With transition-state theory on r2SCAN+rVV10, we obtain for the reaction O-H* + RuO4 → O-RuO3(OH)* at a full inhibitor layer of butylphosphonic acid (bound by BuPO3H2 + OH* → PC4H10O3* + H2O; 3.4 per nm²) on a-SiO2 (4.1 OH/nm²) (in-plane cell area 1.45 nm², pressure of the gas 10 Pa) (remark: not checked against measurements; one patch of a glass that a learned potential made; the slab has a lower form; with estimated vibrations) a log10 of the prefactor of the reaction from the adsorbed state in s⁻¹ at 250 °C of 11.2 and a log k (base 10, k in s⁻¹) for the surface reaction from the adsorbed state at 250 °C of -6.5.

Calculations on a pair of neutral Os and Bi atoms in vacuum (lowest electronic state found, classical scattering, repulsive part of the potential, Bi projectile on a stationary Os target, lab-frame energy) with scalar-relativistic r2SCAN (remark: not checked against measurements) yield an elastic stopping cross section at 210 eV of 639 eV Å², an elastic stopping cross section at 630 eV of 1270 eV Å², an elastic stopping cross section at 2099 eV of 2490 eV Å² and an elastic stopping cross section at 6296 eV of 4320 eV Å².

Calculations on the reaction Zr(NMe2)4 → C8H23N4Zr* + H* (by C-H scission; Zr(NMe2)4 = tetrakis(dimethylamido)zirconium) at a full inhibitor layer of butanethiol (bound by BuSH → C4H9S* + ½ H2; 6.1 per nm²) on bare (111) face of copper (in-plane cell area 1.48 nm², pressure of the gas 10 Pa) with transition-state theory on rev-vdW-DF2//r2SCAN+rVV10 (remark: not checked against measurements; a surface atom is drawn up, over an unknown barrier; from a constrained structure, not a true saddle; the final products' energy is unknown; with estimated vibrations) yield a log10 of the net turnover frequency in s⁻¹ at 150 °C, neglecting competing reactions of -37.6, a log10 of the net turnover frequency in s⁻¹ at 250 °C, neglecting competing reactions of -31.2 and a log10 of the net turnover frequency in s⁻¹ at 350 °C, neglecting competing reactions of -26.9.

With r2SCAN+rVV10//rev-vdW-DF2, we obtain for NCCN(ads) → 2 CN(ads) on Rh(211) (remark: the same calculation in rev-vdW-DF2 missed its lab check; the slab's lower magnetic state isn't used) an activation barrier relative to the adsorbed reactant of 0.29 eV.

Calculations on an interstitial Sr in organosilicate glass (SiCOH) with a methyl-to-Si ratio of 1 (for q = 0, averaged over cells with only the lowest-energy site of each counted) with DFT (r2SCAN) (remark: not checked against measurements; the glass is a bond-switching model) yield a formation energy in the Sr-rich limit (bulk Sr reference) of -0.01 eV and a solution energy referenced to the isolated Sr atom of -1.84 eV.

With r2SCAN+rVV10, we obtain for P42/nmc Zr:HfO2 (25% Zr on the cation sublattice, dopants filling adjacent (100) cation planes in sequence, indexed in the polar-phase cell) (Hf24Zr8O64 supercell, cell shape and volume relaxed to zero stress) (remark: not checked against measurements) a K_VRH of 206 GPa and a G_H of 74 GPa.

Calculations on an F atom (bonded to 3 Co of the surface; one of 2 alike) of reacted SF6 (split into F4S (on Co) and 2 × F (on Co)) on bare Co(0001) (coverage 1.19 per nm²) with r2SCAN ΔSCF on r2SCAN+rVV10 geometries (remark: its lab check passed, but had no case like this; other products may be lower) yield a F 1s core-level binding energy (CLBE, Fermi-level reference, aligned to one measured peak) of 683.84 eV.

With rev-vdW-DF2, we obtain for one molybdenum atom incorporated on the aluminum sublattice of RhAl at 2.2 Å below the Al/Rh-terminated (110) face (remark: this method missed its lab check on pure metals) a substitution energy E_sub (Mo on the Al site, elemental solid reference states) of 2.85 eV and a segregation energy ΔE_seg referenced to a like site 4.3 Å beneath the surface (negative values favour this site) of -0.60 eV.

Calculations on one hydrogen atom at an oxygen vacancy site in a-InGaZnO4 (cooling rate of 3 K/ps) (mean across sites) with DFT (r2SCAN) (remark: a learned potential made the glass; not checked against measurements; leaves out levels buried in the valence band, so may be too shallow; some of its traps are shallow in r2SCAN, and may ionise in a larger cell) yield a position of the filled Kohn-Sham defect state relative to the CBM, q = -1 of -0.39 eV.

With r2SCAN + defect scattering theory, we obtain for Al on Si's site in WSi2 (I4/mmm) (remark: not checked against measurements; only the initial slope, as a whole at.% may add far less; may not be converged with the cell's size) an orientationally averaged specific residual resistivity (dilute limit) of 7.70 μΩ cm per at.%, a dρ_0,a/dc (c → 0) of 7.80 μΩ cm per at.% and an out-of-plane (c-axis) residual resistivity per at.%, dilute limit of 7.49 μΩ cm per at.%.

Calculations on the gas-phase dissociative ionization e⁻ + GaCl(PH3) → GaCl⁺ + PH3 + 2 e⁻ with ωB97M-V//ωB97X-D3(BJ) (remark: not checked against measurements) yield a 0 K thermochemical limit for the reaction of 10.04 eV.

Calculations on atomic O adsorbed on β-Si3N4(10-10) with 4.5 NH2 and 4.5 NH per nm² (coverage 0.76 per nm², reacted: NOH2 (with NH2 from the surface, on Si)) with RPBE-D3//r2SCAN+rVV10 (remark: not checked against measurements; other products may be lower) yield a reaction energy for chemisorption from the gas, with reaction at the surface (negative = exothermic) of -3.35 eV.